rhombohedral InVO₃ (R3c) / TM (remark: doubtful: it includes the strain energy of another functional's geometry) / energy of mixing from In2O3 and V2O3 in the R-3c structure 45.94 meV/atom